With r2SCAN+D3(BJ), we obtain for monoclinic GeH<sub>3</sub>BCl<sub>5</sub>PSi (P2<sub>1</sub>/m) (at 1 GPa) a conduction-band effective mass of 1.80 m_0.